Sn2HgS3 (tin mercury sulfide) (space group I4/mmm), (100) face, 3.9 Å film by MVS -> ionization potential (IP) 5.9 eV
PbI2 (lead iodide) (space group P3m1), freestanding sheet, 2 layers by r²SCAN+rVV10 -> ionization potential (IP) 6.5 eV
CsRbPdS2 (cesium rubidium palladium sulfide) (space group Imm2), (100) face, 11.0 Å film by r²SCAN+SOC -> ionization potential (IP) 2.5 eV
Mg3ZnO4 (magnesium zinc oxide) (space group Cm), (010) face, 6.6 Å film by HSE06 -> ionization potential (IP) 6.6 eV
Zr2TiO6 (zirconium titanium oxide) (space group P42/mnm), (100) face, 4.8 Å film by r2SCAN -> ionization potential (IP) 8.0 eV
VSe2 (vanadium diselenide), substitutional I on the Se site (I_Se) in a sheet, 12.5% I by optB86b-vdW+U (remark: doubtful) -> ionization potential (IP) 5.3 eV
BaNb2O6 (space group Pbam), (100) surface, 6.1 Å film by r2SCAN -> ionization potential (IP) 6.0 eV
MgMnF4 (magnesium manganese fluoride) (space group C2/c), (010) face, 10.8 Å film by PBEsol -> ionization potential (IP) 5.6 eV